DFT results

bare TiN(100) slab, reaction Mn(EtCp)2 → Mn(EtCp)* + EtCp* (Mn(EtCp)2 = bis(ethylcyclopentadienyl)manganese), 1.16 nm² surface unit cell
functional: r²SCAN+rVV10
remark: a structure isn't fully relaxed; crowded by its periodic images
smallest of the 5 scissile manganese–carbon bond distances at the transition state: 2.56 angstrom
longest of the 5 scissile Mn–C bond lengths in the TS geometry: 4.61 angstrom
lower bound on the magnitude of the imaginary vibrational frequency at the transition state: 61 cm-1